Task: estimate the r2SCAN+rVV10 result for Sn2Ti14O3 (C2/m) (partner: Al(111), face: (0 0 1)).
Answer: work of adhesion to Al(111) (r2SCAN+rVV10) 2.69 J/m²